Compound, System, Functional, Remark, Length of the shortest iridium–iridium bond [Å], Length of the longest iridium–iridium bond [Å], Smallest r(Ir–C) to the adsorbed species [Å], Longest surface–adsorbate Ir–C bond [Å]
Ir(111) slab with a p(2×2) array of O adatoms in threefold fcc positions (¼ monolayer), "surface Ir atom (bonded to 9 Ir, and to 2 C of the adsorbate; 1.0 Å below the adsorbate-free surface's top heavy atom) beside intact adsorbed CpH, adsorption density 0.98 nm⁻²", r²SCAN+rVV10, a bond of the surface opens, 2.70, 2.90, 2.20, 2.25